Calculated properties

* cubic ruthenium monoaluminide (Pm-3m), vacancy-assisted Zr migration, from substitutional Zr on the Ru sublattice plus an Ru vacancy, the most stable pair having Zr on an Al site: PBEsol on r²SCAN geometries (remark: the same calculation in r2SCAN missed its lab check; an upper bound) activation energy of diffusion at a fixed vacancy concentration 2.20 eV
* an O vacancy near the interface of SiO2 on Si0.75Ge0.25(110) strained to Si, 0.1 Å into the Si0.75Ge0.25 from interface 1, total charge 0, reaction: Si-Si + H2 → Si-H + H-Si: RPBE (remark: one path at one site in one model; not checked against measurements) forward barrier 2.22 eV, reverse barrier 2.33 eV, reaction energy (final less initial state) -0.11 eV
* amorphous InGaO_x (In/Ga = 1/1), Ga atom (bonded to 4 O; 3.89 Å from the defect) at interstitial H (charge -1; as H on metal; nearest metals In at 1.8 Å, In at 2.1 Å, In at 3.1 Å, Ga at 3.3 Å and Ga at 3.3 Å): LAK on r²SCAN geometries (remark: such values missed their lab check; a learned potential made the glass; usually not the lowest form at this charge; includes a lasting rearrangement of the glass; the sign means little, as η is near 1) quadrupole coupling C_Q of ⁷¹Ga 16.4 MHz
* alpha-quartz silicon(IV) oxide, (Mg_Si–Hf_Si) defect complex, charge -1, spin 1/2, about C1 symmetry, nucleus: Si with 4 O at 1.61 to 1.62 Å, 3.14 Å from the atom with the most spin: r²SCAN on HSE06 geometries (remark: HSE06, which gave the structure, may spread the hole too far) net spin on the atom (in its Voronoi cell) 0.000 electrons
* beta-Ga2O3 (C2/m), Hf on Ga's site next to a vacancy of Ga, on the Ga site with 4 O neighbours at a mean 1.84 Å and the Ga site with 4 O neighbours at a mean 1.84 Å, net spin 1 μB at charge -1 and 0 μB at charge -2, in a metastable form at charge -2: HSE06 + one-dimensional multiphonon theory (remark: it has rearranged away from the named sites; one charge is never the lowest (negative U); the carrier changes its orbital on the way; such values missed their lab check badly, and real capture can be far faster) direct multiphonon capture cross-section at 300 K (electron capture at charge -1) 4.7e-19 cm², direct multiphonon capture cross-section at 150 K (electron capture at charge -1) 7.3e-20 cm², direct multiphonon capture cross-section at 450 K (electron capture at charge -1) 1.3e-18 cm², direct multiphonon capture coefficient at 300 K (electron capture at charge -1) 1e-11 cm³/s, activation energy of the capture cross-section near 300 K (electron capture at charge -1) 0.07 eV
* gaseous Li2(hmds)2(C4H10O)2 in the saturated vapor over solid Li2(hmds)2(C4H10O)2 (C4H10O has SMILES CCOCC), molecular crystal, space group P-4n2, 2 formula units per primitive cell: r²SCAN+rVV10//rev-vdW-DF2 (remark: the same calculation in rev-vdW-DF2 missed its lab check on differences between like compounds; melting and decomposition are ignored; a very soft mode may overstate the entropy and pressure) mole fraction (at the temperature where the vapor pressure is 1 Torr) 0.28
* HCOOH(a) → HCOO(a) + H(a) on Ir(211) precovered with 1.6 hexafluoroacetylacetonato ligands/nm², 1.82 nm² cell, hfac: hexafluoroacetylacetonate: rev-vdW-DF2 (remark: not checked against measurements) reaction energy (each species adsorbed separately) -0.85 eV
* alpha-Al2O3 (R-3c), Ga on Al's site next to interstitial O, charge -1, spin 1/2, about C1 symmetry, nucleus: Al with 6 O at 1.83 to 2.05 Å, 1.85 Å from the atom with the most spin: HSE06 (remark: this charge is never the stable one) quadrupole coupling eQVzz/h of ²⁷Al -7.57 MHz, field-gradient asymmetry η 0.76, net spin on the atom (in its Voronoi cell) -0.004 electrons, net s spin on the atom (in its PAW sphere) -0.002 electrons, net p spin on the atom (in its PAW sphere) -0.003 electrons, net d spin on the atom (in its PAW sphere) -0.001 electrons
* reaction MoH2Cp2* → MoHCp2* + H* on Mo(110) precovered with 1.1 (Cp) per nm², simulation cell of 1.75 nm² in the surface plane: harmonic transition-state theory on optB88-vdW//rev-vdW-DF2 (remark: the same calculation in rev-vdW-DF2 missed its lab check on clean surfaces' barriers; an adsorbate's ring lies on the surface, and has nearly left its metal; it may split as it lands; may be too fast, as any rise to the separated fragments isn't counted) log10 of the forward rate constant in s⁻¹ (200 °C) 12.1, log10 of the forward rate constant in s⁻¹ (300 °C) 12.3, log10 of the forward rate constant in s⁻¹ (400 °C) 12.5
* cubic yttrium(III) oxide, P_i migration, path: the lowest for long-range travel, charge -1: HSE06 (remark: a rival form or path lies close; not checked against measurements) lowest principal value of the saddle's elastic dipole less the ground state's orientation average (positive if it expands the crystal) -4.2 eV, middle principal value of the saddle's elastic dipole less the ground state's orientation average (positive if it expands the crystal) 1.8 eV, highest principal value of the saddle's elastic dipole less the ground state's orientation average (positive if it expands the crystal) 13.6 eV
* MgF2 surface with (110) orientation, ligand transfer F* + AlCl(CH3)2 → CH3* + AlFCl(CH3), which hands CH3 to a top Mg atom (originally bonded to 5 F), lateral cell area of 1.58 nm²: r²SCAN+rVV10 (remark: the product has a lower form) zero-point correction to the reaction energy (from the separated reactants to the separated products) -0.03 eV
* splitting of surface-bound CH3CH(CH3)OH into surface-bound CH3C(CH3)OH and H on the rhodium (111) surface already carrying 1.9 ethylcyclopentadienyl ligands per square nanometer, simulation cell of 1.57 nm² in the surface plane: optB88-vdW//rev-vdW-DF2 (remark: the same calculation in rev-vdW-DF2 missed its lab check on clean surfaces' barriers) activation barrier from the adsorbed reactant 0.89 eV
* hexagonal tantalum(III) nitride (P-6m2), Fe_i migration: PBEsol on r²SCAN geometries magnetic moment of Fe (at the transition state) 0.35 μB
* gaseous WO2(OtBu)2, name: bis(tert-butoxo)dioxotungsten: binary-encounter-Bethe (BEB) theory on G0W0 levels//ωB97X-D3(BJ) (remark: not checked against measurements) total electron-impact ionization cross section at 100 eV 32.9 Å², total electron-impact ionization cross section at 200 eV 26.8 Å², total electron-impact ionization cross section at 500 eV 16.1 Å², total electron-impact ionization cross section at 1000 eV 9.85 Å²
* amorphous Zr2Al2O7, one Ne atom, at one cell's bottleneck, in a ring of 4 Al, 1 Zr and 5 O atoms, centred 1.46 Å from the nearest atom of the undisturbed glass, closest contact Ne to O 2.18 Å, at the transition state: r²SCAN+rVV10 (remark: a learned potential made the glass; bonds of the glass change) Bader charge of Ne -0.07 e, largest displacement of an atom of the glass 1.26 Å, strain energy of the glass 1.58 eV, strain energy that stays once the gas is removed 0.95 eV
* GeS2 with an amorphous structure, reaction S-S + CH3OH → S-OCH3 + H-S of one molecule with one S-S bond, representative 2.05 Å S–S bond, attacked S with 1 S + 1 Ge neighbours, leaving S with 1 S + 1 Ge at 93° to the bond: rev-vdW-DF2 on r²SCAN+rVV10 geometries (remark: the same calculation in r2SCAN+rVV10 missed its lab check on reaction energies; a learned potential made the glass) reaction energy (from the free gas and the empty glass, negative if favourable) 0.75 eV
* InAlP2 (P-4m2) with Zn on 6.25% of the In sites (6.8×10²⁰ cm⁻³), ordered alloy, periodic array of neutral dopants, at the undoped r2SCAN lattice, no spin-orbit coupling: LAK on r²SCAN geometries (remark: the same calculation in HSE06 missed its lab check) calculated change in the band gap (undoped host with as many holes in jellium) 0.024 eV, optical effective mass (undoped host with as many holes in jellium) 0.705 m_e, unscreened plasma energy (undoped host with as many holes in jellium) 1.15 eV
* the aqueous cleavage of the Si-Si bond of Si(SiH3)(OH)2-SiH3 (a cluster model of silicon) by HF2⁻, 4 further explicit waters, etchant at 1 mol/L, associative path: ωB97M-V/SMD//B3LYP-D4 (remark: this method missed its lab check; in ωB97M-V/SMD it lies below a neighboring minimum, so is no barrier from that side) Gibbs energy of the fourth transition state relative to the separated reactants (3 H transfers, 25 °C) 30.8 kJ/mol
* amorphous InGaO_x (In/Ga = 3/1), O atom (bonded to 3 In at 2.04 to 2.15 Å) (the lower in coupling of 2 such), quenched sample no. 6, free of defects: r2SCAN (remark: such values missed their lab check; a learned potential made the glass; the sign means little, as η is near 1) quadrupole coupling C_Q of ¹⁷O -4.82 MHz, field-gradient asymmetry η 0.91
* amorphous In-Ga-Zn-O (In:Ga:Zn = 1:4:1), O atom (neighbours Ga at 1.81 Å (which has 4 O), Ga at 1.92 Å (6 O), Ga at 1.94 Å (5 O)), quenched sample no. 4, free of defects: r²SCAN ΔSCF (remark: not checked against measurements; a learned potential made the glass) core-level O 1s binding-energy shift (relative to its element's mean in the defect-free film) 0.15 eV
* Si-O bond breaking by HF(aq) in SiO2 modeled as a Si(OH)F2-OSiH3 cluster, extra explicit waters: 4, etchant: 1 M, mechanism: associative: LC-ωPBE-D3(BJ)/SMD//B3LYP-D4 (remark: this method missed its lab check; the change with temperature is unreliable) log10 of the Eyring rate per bond in s⁻¹ (80 °C, 1 mol/L of etchant) 4.9
* Si-H bond oxidation of SiF3-H by H2O2/NH3 in water, +3 explicit H2O, [etchant] = 1 mol/L, preassociated, alternative to the lowest path, stepwise oxidation: PBE0-D3(BJ)/SMD//B3LYP-D4 (remark: this method missed its lab check; rough, as a constrained structure stands in for a saddle) Gibbs energy barrier at 25 °C (largest rise from the reactants or any minimum reached first) 63.5 kJ/mol
* amorphous In-Ga-Zn-O (In:Ga:Zn = 5:1:6), Zn atom (neighbours O at 1.91, 1.96, 1.98, 2.10 and 2.27 Å; nearest metal Zn at 2.83 Å; 2.67 Å from the defect) at interstitial H (charge +1; as a hydroxyl; nearest metals In at 2.6 Å, In at 2.6 Å, Zn at 2.7 Å, Zn at 2.7 Å and In at 3.0 Å): LAK on r²SCAN geometries (remark: such values missed their lab check; a learned potential made the glass) quadrupole coupling C_Q of ⁶⁷Zn 16.6 MHz, field-gradient asymmetry η 0.35
* W(NtBu)2(NMe2)2 adsorbed on bare Ta(110), coverage 0.81 × 10¹⁴ cm⁻², molecular state: r²SCAN+rVV10 (remark: at best metastable, as a reacted form is lower in r2SCAN+rVV10) net Bader charge on the adsorbate -2.29 e, work function change on adsorption -1.83 eV